DFT results

## HfZr₅N₆ in Pmmm, no. 47, P_N (site 4 of 4), sublattice concentration 1/12
MACE-MPA-0 (machine-learned potential) results
substitution energy: 1.77 eV

## NaAlSi in P4/nmm, Ga substituting for Al, 1 in 8
DFT (PBE) results
remark: doubtful: it includes the strain energy of another functional's geometry
substitution energy: 0.24 eV

## Li₂TaNbO₆ in R3, no. 146, Na_Li (site 1 of 2), sublattice concentration 1/8
DFT (PBE) results
substitution energy: 0.71 eV

## zinc-blende SnGe, Al_Sn, sublattice concentration 1/16
DFT (PBE) results
substitution energy: 0.07 eV

## IrPtNi₂Si₄ in Pm, no. 6, Al_Ni (site 2 of 2), sublattice concentration 1/8
DFT (PBEsol) results
substitution energy: 1.62 eV

## Sr2AlTaO6 in C2/m, Mg substituting for Al, 1 in 4
DFT (PBEsol) results
substitution energy: 3.38 eV

## Zr₁₀Sn₇ in P-31m, no. 162, Pb_Sn (6-fold site), sublattice concentration 1/14
DFT (PBEsol) results
substitution energy: 0.81 eV

## Hg₂STe in R3m, no. 160, Cu_Hg (next to 1 S and 3 Te), sublattice concentration 1/14
DFT-LDA results
remark: doubtful: it includes the strain energy of another functional's geometry
substitution energy: -0.11 eV

## InAlO₃ in P6₃/mmc, no. 194, F_O (4-fold site), sublattice concentration 1/18
r2SCAN meta-GGA results
substitution energy: 1.18 eV

## Si₄GeSn₃ in Cm, no. 8, As_Ge, sublattice concentration 1/4
DFT (PBE) results
substitution energy: 0.38 eV

## PbGe in F-43m, no. 216, C_Ge, sublattice concentration 1/16
DFT (PBE) results
substitution energy: 2.93 eV

## PdNiSi₂ in Pmn2₁, no. 31, Fe_Pd, sublattice concentration 1/8
PET-OMat-S (machine-learned potential) results
substitution energy: -0.05 eV

## CuAlGe₂P₄ in I-4, no. 82, Si_Al, sublattice concentration 1/4
DFT (PBEsol) results
remark: doubtful: it includes the strain energy of another functional's geometry
substitution energy: 1.22 eV

## GeSi₇ in Pm, no. 6, N_Ge, sublattice concentration 1/4
r2SCAN meta-GGA results
remark: doubtful: it includes the strain energy of another functional's geometry
substitution energy: 1.17 eV

## GeSi4 in Cm, P substituting for Si (site 6 of 8), 1 in 24
MS2 results
remark: doubtful: it includes the strain energy of another functional's geometry
substitution energy: 0.40 eV

## HgZnTe₂ in P3m1, no. 156, Sb_Te (next to 1 Hg and 3 Zn), sublattice concentration 1/18
SevenNet-0 (machine-learned potential) results
substitution energy: 0.65 eV

## SnGe₂SiO₈ in C2/m, no. 12, Ga_Sn, sublattice concentration 1/4
PET-MAD-S 1.6 (machine-learned potential) results
substitution energy: 0.38 eV

## Ge₃Si in P3m1, no. 156, P_Ge (site 5 of 6), sublattice concentration 1/24
SCAN results
remark: doubtful: it includes the strain energy of another functional's geometry
substitution energy: 0.34 eV

## CoSbS in P2₁3, no. 198, N_S, sublattice concentration 1/8
DFT (PBE) results
remark: doubtful: it includes the strain energy of another functional's geometry
substitution energy: 3.16 eV

## Li3Ga2 in R-3m, Sn substituting for Ga, 1 in 14
DFT (PBE) results
remark: doubtful: it includes the strain energy of another functional's geometry
substitution energy: 0.02 eV

## rock-salt TiN in Fm-3m, V substituting for Ti, 1 in 16
DFT (PBE) results
remark: doubtful
substitution energy: 1.51 eV

## delta-TiH₂, W_Ti, sublattice concentration 1/16
PET-OMat-S (machine-learned potential) results
substitution energy: 2.08 eV

## In₄P₃As in P1, no. 1, Sn_In (site 1 of 4), sublattice concentration 1/16
DFT-LDA results
remark: doubtful: it includes the strain energy of another functional's geometry
substitution energy: 0.97 eV

## Ca₄SiGe in P4/mmm, no. 123, As_Ge, sublattice concentration 1/4
DFT (PBE) results
remark: doubtful: it includes the strain energy of another functional's geometry
substitution energy: -0.91 eV

## Ca₂AsCl in P3m1, no. 156, S_Cl, sublattice concentration 1/9
DFT (PBE) results
remark: doubtful: it includes the strain energy of another functional's geometry
substitution energy: 1.51 eV

## Ti3Ta3Al2C4 in P3m1, Nb substituting for Ti (site 3 of 3), 1 in 12
MACE-MPA-0 (machine-learned potential) results
substitution energy: 0.47 eV

## half-Heusler ZrPdSn, P_Sn, sublattice concentration 1/8
PET-OMAD-S (machine-learned potential) results
substitution energy: 0.26 eV

## ZrGeTe in P4/nmm, no. 129, P_Te, sublattice concentration 1/8
PET-OMat-S+D3(BJ) (machine-learned potential) results
substitution energy: 0.29 eV

## lautite (CuAsS) in Pnma, no. 62, Sb_As, sublattice concentration 1/8
DFT (PBE) results
substitution energy: 0.13 eV

## ZrTa₂C₃ in P-3m1, no. 164, B_C (site 2 of 4), sublattice concentration 1/18
DFT (PBEsol) results
substitution energy: 0.55 eV

## GeSi₄C₅ in I-4, no. 82, In_Ge, sublattice concentration 1/4
rSCAN results
remark: doubtful: it includes the strain energy of another functional's geometry
substitution energy: 2.77 eV

## fluorite-type CoSi2 in Fm-3m, In substituting for Si, 1 in 16
DFT (PBEsol) results
substitution energy: 2.19 eV